Compound	Space group	System	Functional	Volume [A^3/atom]
TiTaAl6	C2/m	-	PET-OMat-S (machine-learned potential)	15.9
Ni4Zn	R-3m, No. 166	-	DFT-PBE	11.4
NbSiCSn	P3m1, No. 156	-	PET-MAD-S 1.6 (machine-learned potential)	18.4
Li4CaCdGe2	R-3m	-2% biaxial strain in the (0001) plane	DFT-PBE	17.7